Calculated properties

r2SCAN+rVV10 run on PbCsBrCl₂ [P4/mbm, #127] finished: mean electron mass = 0.26 m_e
DFT (r2SCAN) run on ZnRh₄Hf₃ [P4/mmm, #123] finished: interband ε2 (3 eV) = 14, interband ε2 (5 eV) = 14